Calculated properties

Calculations on Co(iPr-dad)2 adsorbed on Co/Si-terminated CoSi(100) precovered with 15.4 Si per nm² (1.56 nm² cell, iPr-dad: 1,4-diisopropyl-1,4-diazabutadiene) with r2SCAN+rVV10//rev-vdW-DF2 (remark: the same calculation in rev-vdW-DF2 missed its lab check on clean surfaces; the surface itself rearranges; an adsorbed state may be short-lived; the energy of spin polarization is rev-vdW-DF2's; the layer is metastable; the slab's lower magnetic state isn't used; it binds differently on the clean surface) yield an adsorption energy relative to that on the clean surface (positive = destabilized) of 0.27 eV.
Calculations on IrO2 on Ir(100) with r2SCAN+rVV10//rev-vdW-DF2 (remark: the same calculation in rev-vdW-DF2 missed its lab check on binding energies) yield a free energy of adsorption with harmonic vibrational contributions at 200 °C and 10 Pa of -4.05 eV, a free energy of adsorption with harmonic vibrational contributions at 300 °C and 10 Pa of -3.76 eV and a free energy of adsorption with harmonic vibrational contributions at 400 °C and 10 Pa of -3.48 eV.
Calculations on the aqueous cleavage of the Ge-Ge bond of GeH2(GeH3)-GeH3 (a cluster model of germanium) by F⁻ (no further explicit waters, etchant at 1 mol/L, direct path with no adduct) with PBE0-D3(BJ)/SMD//B3LYP-D4 (remark: this method missed its lab check; the change with temperature is unreliable; rough, as its top isn't a saddle; with so few waters the barrier may be far off; ωB97M-V's barriers for Ge and SiGe are far above those from measured etch rates) yield a log10 of the per-bond transition state theory rate in s⁻¹ at 80 °C in 1 M etchant of 2.2.
Calculations on gaseous Pd(NH2)(acac) (name: (acetylacetonato)(amido)palladium) with binary-encounter-Bethe (BEB) theory on Hartree-Fock orbitals with an ωB97M-V threshold (remark: not checked against measurements) yield a total ionization cross section at an incident electron energy of 10 eV of 0.362 Å², a total ionization cross section at an incident electron energy of 12 eV of 1.02 Å², a total ionization cross section at an incident electron energy of 15 eV of 2.54 Å², a total ionization cross section at an incident electron energy of 20 eV of 6.54 Å², a total ionization cross section at an incident electron energy of 30 eV of 13.1 Å² and a total ionization cross section at an incident electron energy of 50 eV of 19.1 Å².